gaseous W(CO)4(PF3)⁻, doublet, anion of: tetracarbonyl(trifluorophosphine)tungsten; ωB97X-D3(BJ); center-to-ligand W-C separation: 2.036 angstrom; d(W–P): 2.222 angstrom; smallest carbon–tungsten–carbon angle: 89 deg; maximum bond angle θ(C-W-C): 171 deg; smallest angle between W–C and W–P bonds at the same W atom: 94 deg; largest C–W–P bond angle: 96 deg
adsorbate-free W(110) surface, ordered monolayer of the amine C12H27N (R-NH2 → RNH2*, R = dodecyl), Γ = 4.72 molecules nm⁻², 1/cell; rev-vdW-DF2 (remark: this kind of calculation missed its lab check); monolayer thickness (top atom of the uncoated surface to top atom of the molecules, excluding H): 15.5 angstrom
reaction BH2Br(g) + e⁻ → BHBr⁺(g) + H(g) + 2e⁻; PBE0-D3(BJ)//ωB97X-D3(BJ) (remark: not checked against measurements); reaction threshold energy from thermochemistry at 0 K: 11.85 eV
reaction [Zr(OH)4(H2O)2] + NH2OH ⇌ [Zr(NH2O)(OH)3(H2O)2] + H2O in aqueous solution, ligand, in any protonation state: hydroxylamine; r2SCAN-D4/SMD//B3LYP-D4 with 12 explicit outer waters (remark: not checked against measurements, and ωB97M-V/SMD's mean absolute error on binding constants is 1.8 log units); log10 equilibrium constant (25 °C): 3.8
Te-doped GaAs (F-43m, 3.4×10²⁰ cm⁻³, 1.56% of As sites substituted), periodic dopants in the neutral charge state, lattice vectors of the r2SCAN-relaxed undoped host, spin-orbit effects omitted; LAK on r2SCAN geometries (remark: the same calculation in HSE06 missed its lab check); calculated doping-induced band gap change between the host-like band edges: 0.007 eV
gas-phase dissociation GeCl2(OiPr) → GeCl(OiPr) + Cl; PBE0-D3(BJ)//ωB97X-D3(BJ) (remark: not checked against measurements); D_0: 1.96 eV
oxygen vacancy in amorphous mixed In–Ga oxide, metal ratio In:Ga = 1:1, structure 5, 180 atoms per cell, EF = EC, μ = ½E(O2); HSE06 (relaxed in HSE06) (remark: a learned potential made the glass; not checked against measurements); E_form,min + E_mig (long-range), charge +2: 3.08 eV
amorphous phase of In-Ga-Zn-O with 2:2:1 cation stoichiometry, O atom (bonded to 3 In and 1 Ga at 2.00 to 2.46 Å), defect-free, melt-quenched sample 2; HSE06 on r2SCAN geometries (remark: such values missed their lab check; a learned potential made the glass); ¹⁷O NMR quadrupolar coupling parameter C_Q: 3.22 MHz
(100) surface of Si0.5Ge0.5 in the 2×1 reconstruction with one H at each end of every dimer, etch step (*Si)2Ge(OH)2 + H2O(g) → (*Si)Ge(OH)3 + *SiH (H2O breaking the Ge-Si back bond; once the site has reacted with 1 H2O), reacting Ge: initial d(Ge-O) = 1.79, 1.80 Å, d(Ge-Si) = 2.40, 2.41 Å, 2.41 Å bond broken, 1.22 nm² supercell; HSE06-D3(BJ)//r2SCAN+rVV10 (remark: its k-points omit Γ, so the gap may be too wide; one random arrangement of the alloy); calculated E_gap (thin slab, incl. surface states, before reaction): 2.08 eV; vacuum-referenced highest occupied eigenvalue of the slab prior to the step: -5.32 eV; lowest unoccupied level of the slab relative to the vacuum level before reaction: -3.24 eV; calculated gap between the highest occupied and lowest unoccupied levels of the thin slab at the TS, including surface states: 1.72 eV; calculated gap between the highest occupied and lowest unoccupied levels of the thin slab with adsorbed products, including surface states: 2.19 eV
Ru in place of one Mo atom 1.7 Å below the Si-terminated hexagonal MoSi2(10-11) surface; rev-vdW-DF2 (remark: this method missed its lab check on pure metals); Ru_Mo defect formation energy with chemical potentials from solid Ru and solid Mo: -0.06 eV; impurity segregation energy, E(this site) − E(same site type 4.6 Å deep): -0.26 eV
elementary step cyclo-C6* → open-chain C6* over Ir(111), chain-C6: a chain of bare carbon atoms, ring-C6: a ring of bare carbon atoms; rev-vdW-DF2 (remark: this method missed its lab check); ETS − EIS, with the adsorbed reactant as initial state: 1.45 eV
amorphous phase of In-Ga-Zn-O with 2:3:1 cation stoichiometry, O atom (bonded to 1 In, 2 Ga and 1 Zn; 3.48 Å from the defect) at an O vacancy holding two H (charge 0; as two H on metals; the missing O was bonded to 2 In, 1 Ga and 1 Zn; nearest metals In at 1.8 Å, Ga at 2.1 Å, Zn at 2.4 Å, In at 2.4 Å and In at 3.4 Å); LAK on r2SCAN geometries (remark: such values missed their lab check; a learned potential made the glass); ¹⁷O NMR quadrupolar coupling parameter C_Q: 3.90 MHz
substrate-free Hf0.5Zr0.5O2 film 3 cation layers thick, cut parallel to the (001) plane of the tetragonal P42/nmc crystal, orientation given in the axes of a 3.6 × 3.6 × 5.2 Å cell, Hf planes alternating with Zr planes, both faces clean; r2SCAN+rVV10 (remark: not checked against measurements); effective coordination number (ECoN) of cation layer 1, counted from the surface (average of the two surfaces): 4.5; effective coordination number (ECoN) of cation layer 2, counted from the surface (average of the two surfaces): 5.1
amorphous phase of In-Ga-Zn-O with 3:2:1 cation stoichiometry, O atom (bonded to 2 In, 1 Ga and 1 Zn; to 2 In and 1 Ga without the defect; 3.04 Å from the defect) at an O vacancy holding two H (charge 0; as two H on metals; the missing O was bonded to 2 In, 1 Ga and 1 Zn; nearest metals Zn at 1.9 Å, Ga at 2.1 Å, In at 2.5 Å, In at 3.1 Å and In at 3.6 Å); LAK on r2SCAN geometries (remark: such values missed their lab check; a learned potential made the glass); ¹⁷O NMR quadrupolar coupling parameter C_Q: 3.47 MHz
pair of neutral Sc and Zr atoms in vacuum, b = 0 trajectory on the lowest electronic state found, as a function of relative translational energy; scalar-relativistic MP2 (remark: not checked against measurements; far from CCSD(T), as second order isn't enough); classical turning point at 1 eV: 1.773 angstrom; classical turning point at 3 eV: 1.685 angstrom; classical turning point at 10 eV: 1.519 angstrom
gas-phase dissociative ionization e⁻ + ZrCl3(SMe) → ZrCl2(SMe) + Cl⁺ + 2 e⁻; B2GP-PLYP-D3(BJ)//ωB97X-D3(BJ) (remark: not checked against measurements); reaction threshold energy from thermochemistry at 0 K: 17.95 eV